compound	symmetry	system	theory	result
Sr2NiCuSb2	P-6m2	Fe substituting for Ni, 1 in 4	PBEsol+DMFT	largest local d moment surviving at long times in the paramagnet 2.761 μB; largest instantaneous d-electron local moment 2.843 μB
B20 RuGe	P213	substitutional Sn on the Ru site, 1 in 16	PBEsol+DMFT	largest local d moment surviving at long times in the paramagnet 0.154 μB; largest instantaneous d-electron local moment 1.450 μB
2H-GaAs	-	substitutional Pd on the Ga site, 1 in 18	PBEsol+DMFT	largest local d moment surviving at long times in the paramagnet 0.055 μB; largest instantaneous d-electron local moment 0.679 μB
IrCo	Pnma	(010) surface plane, 8.4 Å film	PBEsol+DMFT	largest local d moment surviving at long times in the paramagnet 0.928 μB; largest instantaneous d-electron local moment 1.702 μB; quasiparticle mass renormalization 1.911